rev-vdW-DF2 run on Hf(NH2)I* on Hf/N-terminated HfN(100) (remark: this method missed its lab check; the program warned about an electronic state) finished: formation energy relative to Hf(s), HI(g), NH3(g) and H2(g) = -3.38 eV
RPBE//rev-vdW-DF2 run on ring-C6 adsorbed on Si-terminated MnP-type RhSi(011) (axes b < a < c), ring-C6: a ring of bare carbon atoms (remark: the same calculation in rev-vdW-DF2 missed its lab check) finished: formation energy (reference species: CH4(g), H2(g)) = 14.60 eV
r2SCAN+rVV10//rev-vdW-DF2 run on SiClF2 adspecies on the Si termination of NbSi2(10-12) (remark: the same calculation in rev-vdW-DF2 missed its lab check) finished: formation energy with HF(g), SiH4(g), HCl(g) and H2(g) as reference species = -4.21 eV
rev-vdW-DF2 run on cyclo[CH(SiH)CHCHCHCH] adsorbed on Si-terminated Mo3Si(110) (remark: this method missed its lab check; some starts fell apart, so it may be short-lived) finished: reaction energy to form it from the gases SiH4, CH4 and H2 = 4.70 eV
rev-vdW-DF2 run on Ru(CH3NC(CH3)NCH2)(Me-amd) adsorbed on Ru(0001), Me-amd: N,N'-dimethylacetamidinate (remark: this method missed its lab check) finished: formation energy relative to Ru(s), CH4(g), NH3(g) and H2(g) = 6.67 eV
RPBE//rev-vdW-DF2 run on cyclo[CH(SiH2)CHCHCHCH] adsorbed on Mo/Si-terminated tetragonal MoSi2(110) (remark: the same calculation in rev-vdW-DF2 missed its lab check) finished: reaction energy to form it from the gases SiH4, CH4 and H2 = 5.98 eV
RPBE//rev-vdW-DF2 run on Al(N(CH3)2)2 adsorbed on Al-terminated θ-CuAl2(001) precovered with 13.7 O per nm², cell cross-section 1.46 nm^2 (remark: the same calculation in rev-vdW-DF2 missed its lab check on clean surfaces; the surface itself rearranges; the layer rearranges into a higher form than its reference, and a lower one may exist; the layer has a lower arrangement that the search missed; may include a further rebuilding of the surface) finished: formation energy relative to Al(s), CH4(g), NH3(g) and H2(g) = 1.79 eV, change in adsorption energy relative to the clean surface (positive = weaker binding) = -1.75 eV
HSE06 (relaxed in HSE06) run on interstitial fluorine in amorphous indium gallium oxide (In:Ga = 3:1), fluoride site in the -1 state, cation–F distances 2.02 Å (Ga), 2.22 Å (In), 2.33 Å (Ga), E_F at the CB edge, vs. ½F2 (remark: a learned potential made the glass; not checked against measurements; one site in one model) finished: energy of formation for charge state -1 = -2.20 eV
HSE06 (relaxed in HSE06) run on interstitial O in a-InGaZnO4 at a reduced density of 4.75 g/cm³, where the defect of charge 0 is a peroxide species, first O coordinated to Zn at 1.92 Å and In at 2.20 Å, second to In at 2.14 and 2.31 Å, E_F at the bottom of the conduction band, with respect to 1/2 O2 (remark: a learned potential made the glass; not checked against measurements, and a related check on crystals missed; one site in one model; includes a lasting rearrangement of the glass) finished: energy of formation for charge state 0 = 0.72 eV, energy of formation for charge state -1 = 0.41 eV
r2SCAN meta-GGA run on interstitial H atom in the vicinity of the a-HfO2/a-SiO2 interface, distance to interface 2 = 2.3 Å, in a-SiO2, CN(O) = 1 at q = +1, CN(Si) = 1 at q = -1, E_F - E_VBM(a-HfO2) = 0, μ referenced to H2 molecules (remark: one site in one model; not converged with the cell's size; not checked against measurements) finished: formation energy for a defect charge of -1 = 3.08 eV
r2SCAN+rVV10//rev-vdW-DF2 run on Rh(MeCp) adsorbed on Rh(111) (remark: the same calculation in rev-vdW-DF2 missed its lab check; the slab's lower magnetic state isn't used) finished: formation energy, ΔE_form, using solid Rh, CH4 gas and H2 gas as references = 6.02 eV
HISS run on F interstitial in amorphous Ga2O3, mean over sites, Fermi level at the conduction band minimum, against ½F2 (remark: a learned potential made the glass; not checked against measurements) finished: energy of formation for charge state -1 = -4.29 eV
r2SCAN+rVV10//rev-vdW-DF2 run on C atom adsorbed on Mo(110) at an O precoverage of 10.7 nm⁻², cell cross-section 1.12 nm^2 (remark: the same calculation in rev-vdW-DF2 missed its lab check on clean surfaces; the layer has a lower arrangement that the search missed) finished: formation energy (reference species: CH4(g), H2(g)) = 1.10 eV, change in adsorption energy relative to the clean surface (positive = weaker binding) = 0.16 eV
rev-vdW-DF2 run on Rh(PF3) adsorbed on Al/Rh-terminated RhAl(110) (remark: this method missed its lab check) finished: formation energy relative to Rh(s), HF(g), PH3(g) and H2(g) = -2.15 eV
HSE06 hybrid DFT run on model 2 of the a-SiO2/a-InGaZnO4 interface with a nearby oxygen vacancy, at a depth of 2.1 Å in amorphous InGaZnO4 from interface 2, with 1 Ga, 2 In and 1 Zn nearest neighbors, E_F = E_VBM of a-InGaZnO4, relative to molecular O2 (remark: one site in one model; not checked against measurements) finished: formation energy for a defect charge of 0 = 4.34 eV
r2SCAN+rVV10//rev-vdW-DF2 run on Ti(cyclo[CCHCHCHCHCH]) adsorbed on Si-terminated C54-TiSi2(111) (remark: the same calculation in rev-vdW-DF2 missed its lab check) finished: formation energy, ΔE_form, using solid Ti, CH4 gas and H2 gas as references = 5.75 eV